DFT (LDA) run on Sc3Cu3SeS5 in P31m, No. 157 (remark: doubtful: it includes the strain energy of another functional's geometry) finished: formation energy referenced to the P3m1 phases of ScCuSe2 and ScCuS2 = 5.235 meV atom⁻¹